DFT results

Within scalar-relativistic Hartree-Fock, a pair of neutral Nb and W atoms in vacuum (lowest electronic state found, relative to the separate atoms) (remark: not checked against measurements; lacks spin-orbit coupling, which matters here) is found to have an interaction energy at a separation of 1.1 Å of 134.6 eV, an interaction energy at a separation of 1.2 Å of 82.26 eV, an interaction energy at a separation of 1.3 Å of 50.14 eV, an interaction energy at a separation of 1.4 Å of 30.41 eV, an interaction energy at a separation of 1.5 Å of 18.55 eV and an interaction energy at a separation of 1.6 Å of 11.59 eV. a pair of neutral Cl and Cr atoms in vacuum (lowest electronic state found, relative to the separate atoms) was studied in scalar-relativistic r²SCAN (remark: not checked against measurements), where its interaction energy at a separation of 1.1 Å equals 44.07 eV, its interaction energy at a separation of 1.2 Å equals 28.45 eV, its interaction energy at a separation of 1.3 Å equals 17.71 eV, its interaction energy at a separation of 1.4 Å equals 10.27 eV, its interaction energy at a separation of 1.5 Å equals 5.130 eV and its interaction energy at a separation of 1.6 Å equals 1.619 eV. Within scalar-relativistic MP2, a pair of neutral Ca and Rb atoms in vacuum (lowest electronic state found, relative to the separate atoms) (remark: not checked against measurements) is found to have an interaction energy at a separation of 0.4 Å of 2601.6 eV, an interaction energy at a separation of 0.45 Å of 1837.3 eV, an interaction energy at a separation of 0.5 Å of 1337.3 eV, an interaction energy at a separation of 0.6 Å of 773.8 eV, an interaction energy at a separation of 0.7 Å of 487.8 eV and an interaction energy at a separation of 0.8 Å of 320.3 eV. Within scalar-relativistic LDA, a pair of neutral La and Ta atoms in vacuum (lowest electronic state found, relative to the separate atoms) (remark: not checked against measurements) is found to have an interaction energy at a separation of 0.4 Å of 8639.4 eV, an interaction energy at a separation of 0.45 Å of 5958.5 eV, an interaction energy at a separation of 0.5 Å of 4254.9 eV, an interaction energy at a separation of 0.6 Å of 2320.2 eV, an interaction energy at a separation of 0.7 Å of 1320.3 eV and an interaction energy at a separation of 0.8 Å of 777.7 eV. a pair of neutral Ni and Ga atoms in vacuum (lowest electronic state found, relative to the separate atoms) was studied in scalar-relativistic r²SCAN (remark: not checked against measurements), where its interaction energy at a separation of 1.2 Å equals 33.46 eV, its interaction energy at a separation of 1.3 Å equals 19.57 eV, its interaction energy at a separation of 1.4 Å equals 11.06 eV, its interaction energy at a separation of 1.5 Å equals 5.766 eV, its interaction energy at a separation of 1.6 Å equals 2.480 eV and its interaction energy at a separation of 1.8 Å equals -0.728 eV. Within scalar-relativistic LDA, a pair of neutral Ge and As atoms in vacuum (lowest electronic state found, relative to the separate atoms) (remark: not checked against measurements) is found to have an interaction energy at a separation of 0.25 Å of 10683.2 eV, an interaction energy at a separation of 0.3 Å of 6996.0 eV, an interaction energy at a separation of 0.35 Å of 4619.9 eV, an interaction energy at a separation of 0.4 Å of 3191.7 eV, an interaction energy at a separation of 0.45 Å of 2289.5 eV and an interaction energy at a separation of 0.5 Å of 1665.2 eV. Within scalar-relativistic r²SCAN, an isolated pair of neutral B and Ge atoms (lowest electronic state found, relative to the separate atoms) (remark: not checked against measurements) is found to have an interaction energy at a separation of 0.8 Å of 70.18 eV, an interaction energy at a separation of 0.9 Å of 44.69 eV, an interaction energy at a separation of 1 Å of 28.69 eV, an interaction energy at a separation of 1.1 Å of 18.19 eV, an interaction energy at a separation of 1.2 Å of 10.79 eV and an interaction energy at a separation of 1.3 Å of 5.632 eV. Within scalar-relativistic MP2, an isolated pair of neutral Mo and Cs atoms (lowest electronic state found, relative to the separate atoms) (remark: not checked against measurements; less sure, as one determinant describes the pair poorly) is found to have an interaction energy at a separation of 2 Å of 5.230 eV, an interaction energy at a separation of 2.4 Å of 1.354 eV, an interaction energy at a separation of 2.6 Å of 0.635 eV, an interaction energy at a separation of 2.8 Å of 0.169 eV and an interaction energy at a separation of 3 Å of -0.133 eV. a pair of neutral F and I atoms in vacuum (lowest electronic state found, relative to the separate atoms) was studied in scalar-relativistic r²SCAN (remark: not checked against measurements), where its interaction energy at a separation of 0.2 Å equals 8661.6 eV, its interaction energy at a separation of 0.25 Å equals 5334.4 eV, its interaction energy at a separation of 0.3 Å equals 3524.3 eV, its interaction energy at a separation of 0.35 Å equals 2455.9 eV, its interaction energy at a separation of 0.4 Å equals 1759.1 eV and its interaction energy at a separation of 0.45 Å equals 1273.7 eV. Within scalar-relativistic CCSD(T), a pair of neutral As and Rb atoms in vacuum (lowest electronic state found, relative to the separate atoms) (remark: not checked against measurements) is found to have an interaction energy at a separation of 2.6 Å of -0.222 eV and an interaction energy at a separation of 2.8 Å of -0.625 eV. Within scalar-relativistic PBE0, a pair of neutral Ne and La atoms in vacuum (lowest electronic state found, relative to the separate atoms) (remark: not checked against measurements) is found to have an interaction energy at a separation of 3 Å of 0.088 eV. a pair of neutral F and Ta atoms in vacuum (lowest electronic state found, relative to the separate atoms) was studied in scalar-relativistic r²SCAN (remark: not checked against measurements; lacks spin-orbit coupling, which matters here), where its interaction energy at a separation of 0.8 Å equals 161.7 eV, its interaction energy at a separation of 0.9 Å equals 93.68 eV, its interaction energy at a separation of 1 Å equals 53.93 eV, its interaction energy at a separation of 1.1 Å equals 29.90 eV, its interaction energy at a separation of 1.2 Å equals 14.91 eV and its interaction energy at a separation of 1.3 Å equals 5.539 eV.